| Compound | Space group | Case | Method | Remark | Result | expt. |
|---|---|---|---|---|---|---|
| ZrTiSi₂ | Pmc2₁ | - | DFT-PBE | - | lattice constant a 3.727 Å; lattice constant b 5.180 Å; lattice constant c 6.811 Å; density 4.931 g/cm³; mean distance to the nearest neighbour 2.549 Å; shortest distance between two atoms 2.437 Å | - |
| CuSe₂ | Pa3̄ | Fe at the Cu position (Fe_Cu), 1-in-8 replacement | DFT-PBEsol | doubtful | lattice constant a 6.005 Å; mean distance from the doped site to its 6 nearest neighbours 2.370 Å; change in volume per atom -2.115 % | - |
| TiSnS₄ | P2/m | Ta at the Ti position (Ta_Ti), 1-in-4 replacement | PBE+D3(BJ) | - | lattice constant a 5.649 Å; lattice constant b 3.510 Å; lattice constant c 6.290 Å; mean distance from the doped site to its 6 nearest neighbours 2.464 Å; change in volume per atom 1.811 % | - |
| A-type Eu₂O₃ | P3̄m1 | - | DFT-PBE | - | lattice constant a 3.781 Å; lattice constant c 5.951 Å; density 7.933 g/cm³; mean distance to the nearest neighbour 2.344 Å; shortest distance between two atoms 2.274 Å | Eu2O3 (body-centred cubic, Ia-3): density = 7.42 g/cm³ |
| In₆NP₂As₃ | P3m1 | Ge at the As position (Ge_As) (site 3 of 3), 16.7% Ge substitution | DFT-r2SCAN | - | lattice constant a 4.127 Å; lattice constant c 20.57 Å; mean distance from the doped site to its 4 nearest neighbours 2.662 Å; change in volume per atom -0.007 % | - |
| zinc-blende AlP | - | Ge at the Al position (Ge_Al), 1-in-16 replacement | DFT-PBEsol | - | lattice constant a 5.468 Å; mean distance from the doped site to its 4 nearest neighbours 2.381 Å; change in volume per atom -0.195 % | - |
| 3R-MoSe2 | R3m | - | rev-vdW-DF2 | - | lattice constant a 3.307 Å; lattice constant c 19.46 Å; density 6.864 g/cm³; mean distance to the nearest neighbour 2.540 Å; mean spacing of the layers 6.486 Å | a = 3.296 Å (3R); MoSe2 (2H, P63/mmc): density = 6.9 g/cm³ |
| HfTaNb₂C₄ | P4/mmm | - | DFT-PBEsol | - | lattice constant a 4.481 Å; lattice constant c 4.482 Å | - |
| Nb₄SiTe₄ | Pbam | - | PBE+D3(BJ) | - | lattice constant a 10.23 Å; lattice constant b 17.79 Å; lattice constant c 4.807 Å; density 6.913 g/cm³; mean distance to the nearest neighbour 2.673 Å; mean spacing of the layers 8.893 Å | - |
| La₃Ag₄Sn₄ | C2/m | Sr at the La position (Sr_La) (6-fold site), 1-in-9 replacement | DFT-PBEsol | - | lattice constant a 8.728 Å; lattice constant b 15.58 Å; lattice constant c 4.701 Å; mean distance from the doped site to its 6 nearest neighbours 3.330 Å; change in volume per atom 0.441 % | - |
| SnO | Pmn2₁ | F at the O position (F_O), 6.25% F doping, -0.5% biaxial strain in the (010) plane | PBE+D3(BJ) | - | lattice constant a 3.334 Å; lattice constant b 5.688 Å; lattice constant c 3.848 Å; mean distance from the doped site to its 3 nearest neighbours 2.377 Å; change in volume per atom -0.794 % | - |
| SnGe2SeTe2 | Cm | Bi substituting for Te (site 1 of 2), 1 in 8 | DFT-r2SCAN | - | lattice constant a 7.902 Å; lattice constant b 4.165 Å; lattice constant c 10.29 Å; mean distance from the doped site to its 6 nearest neighbours 3.081 Å; change in volume per atom -0.582 % | - |